First-principles data

When a complex of a N interstitial and Sn replacing Hf in monoclinic HfO$_2$ (charge +2, spin 1/2, about C1 symmetry, nucleus: O with 1 N at 1.37 Å and 3 Hf at 2.24 to 2.41 Å, 1.37 Å from the atom with the most spin) is calculated with PBEsol on HSE06 geometries, the ¹⁷O isotropic hyperfine coupling constant is -6.10 MHz, the ¹⁷O dipolar hyperfine coupling T (A∥ = a$_{iso}$ + 2T) is -20.7 MHz, the C$_Q$(¹⁷O) is -11.1 MHz and the net unpaired spin inside the atomic Voronoi polyhedron is 0.116 electrons.